First-principles data

[PBEsol] trigonal CGe₇Sn₄ (P3m1): density of states within about 0.4 eV of the Fermi level = 0.236 states/eV per atom
[LDA] monoclinic ordered Ta₀.₅Nb₀.₅PtS₃Se (Cm): density of states within about 0.4 eV of the Fermi level = 0.426 states/eV per atom
[PBEsol] cubic CrGa₄ (Im3̄m) (remark: doubtful): density of states within about 0.4 eV of the Fermi level = 0.207 states/eV per atom
[HSEsol] CaLa2Ni2 (P2/m): density of states within about 0.4 eV of the Fermi level = 0.678 states/eV per atom
[HSE06] rhombohedral As₂Ga₆InN₅ (R3m): density of states within about 0.4 eV of the Fermi level = 0.088 states/eV per atom
[HSE06] Y6BiO12 (R-3), -3% biaxial strain in the (11-20) plane: density of states within about 0.4 eV of the Fermi level = 0.254 states/eV per atom, energy relative to the unstrained cell = 16.32 meV/atom, mean in-plane stress, positive in tension = -7.429 GPa
[TM] hexagonal Al₂InP₃ (P6₃22), -1.2% biaxial strain in the (10-10) plane: density of states within about 0.4 eV of the Fermi level = 0.280 states/eV per atom, energy relative to the unstrained cell = 2.254 meV/atom, mean in-plane stress, positive in tension = -1.909 GPa
[HSE06] LaFeCo2 (C2/m): density of states within about 0.4 eV of the Fermi level = 0.552 states/eV per atom, spin polarisation near the Fermi level = -29.15 %, largest spin moment on one atom = 3.152 μB
[HSE06] monoclinic Al₃As₂Ga₄N₅ (Cm): density of states within about 0.4 eV of the Fermi level = 0.051 states/eV per atom
[r²SCAN] rhombohedral Fe₃NiTa₂ (R3̄m): density of states within about 0.4 eV of the Fermi level = 0.888 states/eV per atom, spin polarisation near the Fermi level = -14.19 %, largest spin moment on one atom = 1.903 μB
[LDA+SOC] hexagonal Mo₂S₈TiW (P6̄m2): density of states within about 0.4 eV of the Fermi level = 0.153 states/eV per atom
[WC] YRh2GaBC (Fmm2): density of states within about 0.4 eV of the Fermi level = 0.410 states/eV per atom
[HSE06+D3(BJ)] monoclinic NbS₆Ta₂ (Cm): density of states within about 0.4 eV of the Fermi level = 0.541 states/eV per atom, highest zone-centre vibration of the computed cell = 420.8 cm⁻¹, energy of mixing from TaS2 and NbS2 in the R3m structure = -1.155 meV/atom
[r²SCAN+D4] monoclinic ordered Cu₂Al₀.₅Ga₀.₅S₃ (Cm), +1.2% biaxial strain in the (001) plane: density of states within about 0.4 eV of the Fermi level = 0.511 states/eV per atom, energy relative to the unstrained cell = 2.500 meV/atom, mean in-plane stress, positive in tension = 1.888 GPa
[HSE06] HfNbSi2O7 (C2), on the lattice of HfVSi2O7: density of states within about 0.4 eV of the Fermi level = 0.241 states/eV per atom
[r²SCAN+rVV10] cubic Au₄GaMg₄Sn₃ (P4̄3m), on the lattice of Mg4Au4Al3Ga: density of states within about 0.4 eV of the Fermi level = 0.299 states/eV per atom